{"formula": "K2AgFeF6", "sg": "Fm-3m", "xc": "DFT (r2SCAN)", "remark": "not the ground state; doubtful", "hole conductivity effective mass (directional harmonic mean) [m_e]": 1.417}
{"formula": "CaSrTi₂O₆", "sg": "Amm2", "xc": "DFT (r2SCAN)", "hole conductivity effective mass (directional harmonic mean) [m_e]": 1.240}
{"formula": "SnMgS2", "sg": "P-6m2", "xc": "vdW-DF2", "hole conductivity effective mass (directional harmonic mean) [m_e]": 2.094}
{"formula": "Na2H2OS", "sg": "Pm", "xc": "DFT-PBE", "remark": "doubtful", "hole conductivity effective mass (directional harmonic mean) [m_e]": 1.281}
{"formula": "LiNbS3", "sg": "R3c", "xc": "DFT (r2SCAN)", "hole conductivity effective mass (directional harmonic mean) [m_e]": 0.821}
{"formula": "GeSi₅N₈", "sg": "Pm", "case": "(001) biaxial strain, ε = +3%", "xc": "GFN1-xTB (tight binding)", "hole conductivity effective mass (directional harmonic mean) [m_e]": 1.804, "ΔE vs. the undeformed cell [meV per atom]": 20.09, "mean in-plane stress (negative in compression) [GPa]": 9.034}
{"formula": "Lu₂ScAlO₆", "sg": "P4/mmm", "xc": "DFT-PBE", "hole conductivity effective mass (directional harmonic mean) [m_e]": 0.684}
{"formula": "CdHgZn₂S₄", "sg": "P3m1", "case": "6 GPa", "xc": "r²SCAN+D3(BJ)", "hole conductivity effective mass (directional harmonic mean) [m_e]": 0.426}
{"formula": "GeSi₃O₈", "sg": "P3", "case": "under uniaxial strain of -1.6% in the [0001] direction", "xc": "PBE+D3(BJ)", "hole conductivity effective mass (directional harmonic mean) [m_e]": 1.886}
{"formula": "InAl₅As₆", "sg": "P3m1", "case": "[11̄00]–[112̄0] shear strain: +1.2%", "xc": "MS2", "hole conductivity effective mass (directional harmonic mean) [m_e]": 0.299}
{"formula": "Sc₂TaNbO₈", "sg": "I4̄", "case": "(001) biaxial strain, ε = -2%", "xc": "DFT-PBEsol", "hole conductivity effective mass (directional harmonic mean) [m_e]": 1.531, "ΔE vs. the undeformed cell [meV per atom]": 12.78, "mean in-plane stress (negative in compression) [GPa]": -9.903}
{"formula": "LiZnN (lithium zinc nitride)", "sg": "P4̄3m", "xc": "DFT-PBEsol", "hole conductivity effective mass (directional harmonic mean) [m_e]": 0.345}
{"formula": "CdSnO₃ (cadmium metastannate)", "sg": "C2/m", "case": "under uniaxial strain of +2.4% in the [010] direction, other dimensions fixed", "xc": "DFT (r2SCAN)", "remark": "doubtful", "hole conductivity effective mass (directional harmonic mean) [m_e]": 2.462}
{"formula": "ZrSi₂N₄", "sg": "R3m", "xc": "DFT-PBE", "remark": "doubtful", "hole conductivity effective mass (directional harmonic mean) [m_e]": 0.950}
{"formula": "Na₂PdC₂", "sg": "P3̄m1", "case": "5 GPa", "xc": "BLYP", "remark": "doubtful", "hole conductivity effective mass (directional harmonic mean) [m_e]": 1.859}
{"formula": "Hf₂ZrS₆", "sg": "R3̄", "case": "(0001) biaxial strain, ε = +2.25%", "xc": "PBE+D3(BJ)", "hole conductivity effective mass (directional harmonic mean) [m_e]": 0.692, "ΔE vs. the undeformed cell [meV per atom]": 10.58, "mean in-plane stress (negative in compression) [GPa]": 3.454}
{"formula": "KLaZr₂O₆", "sg": "I4̄2m", "case": "(001) biaxial strain, ε = -2.4%", "xc": "DFT-PBEsol", "hole conductivity effective mass (directional harmonic mean) [m_e]": 1.276, "ΔE vs. the undeformed cell [meV per atom]": 15.32, "mean in-plane stress (negative in compression) [GPa]": -7.407}
{"formula": "TiSi₂O₆", "sg": "C222", "case": "(001) biaxial strain, ε = -0.75%", "xc": "DFT-PBE", "hole conductivity effective mass (directional harmonic mean) [m_e]": 1.987}
{"formula": "Hf3TiO8", "sg": "C222", "xc": "DFT (r2SCAN)", "remark": "doubtful", "hole conductivity effective mass (directional harmonic mean) [m_e]": 2.862}
{"formula": "Al₂AsP", "sg": "F4̄3m", "xc": "DFT-PBEsol", "hole conductivity effective mass (directional harmonic mean) [m_e]": 0.276}
{"formula": "Zr2HfO6", "sg": "P-3m1", "case": "at 7.5 GPa", "xc": "DFT (r2SCAN)", "hole conductivity effective mass (directional harmonic mean) [m_e]": 0.715}
{"formula": "LaTiNO₂", "sg": "Pmma", "xc": "DFT-PBEsol", "hole conductivity effective mass (directional harmonic mean) [m_e]": 0.424}
{"formula": "MgAl₂S₂Se₂", "sg": "R3̄m", "case": "(0001) biaxial strain, ε = -0.8%", "xc": "DFT (LDA)", "hole conductivity effective mass (directional harmonic mean) [m_e]": 0.880, "ΔE vs. the undeformed cell [meV per atom]": 1.146, "mean in-plane stress (negative in compression) [GPa]": -1.064}
{"formula": "ScNbO₄ (scandium orthoniobate)", "sg": "P4̄m2", "case": "4 GPa", "xc": "DFT-PBE", "hole conductivity effective mass (directional harmonic mean) [m_e]": 1.309}